Calculated properties

At the DFT (r2SCAN) level, an O substitutional in Si-I (charge state 0) (remark: such values missed their lab check; one k-point can split like atoms by about 0.3 eV; the frozen core may make Si's shifts 10 to 20% too large) shows an initial-state Si 2p core-level binding-energy shift relative to the perfect crystal, averaged over 2 atoms 1.9 Å from the defect center of 0.88 eV, an initial-state Si 2p core-level binding-energy shift relative to the perfect crystal, averaged over 2 atoms 2.6 Å from the defect center of 0.34 eV, an initial-state Si 2p core-level binding-energy shift relative to the perfect crystal, averaged over 4 atoms 3.5 Å from the defect center of -0.15 eV, an initial-state Si 2p core-level binding-energy shift relative to the perfect crystal, averaged over 2 atoms 3.6 Å from the defect center of 0.17 eV, an initial-state Si 2p core-level binding-energy shift relative to the perfect crystal, averaged over 2 atoms 3.7 Å from the defect center of 0.22 eV and an initial-state Si 2p core-level binding-energy shift relative to the perfect crystal, averaged over 2 atoms 4.1 Å from the defect center of -0.08 eV.